{"formula": "HfZrO4", "sg": "Pc", "case": "Ti on Hf's site next to Y on Zr's site, polar orthorhombic phase, Hf and Zr in alternate (001) planes, charge -1", "xc": "r2SCAN", "remark": "such values missed their lab check", "oxygen 1s initial-state core-level shift (CLS) in binding energy with respect to the pristine crystal, for the one atom with the lower value among 2 inequivalent types 3.1 Å from the center of the defect [eV]": -0.43, "initial-state O 1s core-level binding energy shift relative to the pristine crystal for an atom 3.1 Å from the defect center (higher value of 2 inequivalent site types at that distance) [eV]": -0.29, "initial-state O 1s core-level binding energy shift relative to the pristine crystal for an atom 3.3 Å from the defect center [eV]": -0.38, "initial-state O 1s core-level binding energy shift relative to the pristine crystal for an atom 3.5 Å from the defect center [eV]": -0.04, "initial-state O 1s core-level binding energy shift relative to the pristine crystal for an atom 3.7 Å from the defect center [eV]": -0.41, "initial-state O 1s core-level binding energy shift relative to the pristine crystal for an atom 3.8 Å from the defect center [eV]": -0.09}